## Cs2PdHgI3Cl3 [Fmm2]
revTPSS results
remark: doubtful: it includes the strain energy of another functional's geometry
energy of mixing from Cs2PdHgCl6 and Cs2PdHgI6 in the I4/mmm structure: 17.43 meV/atom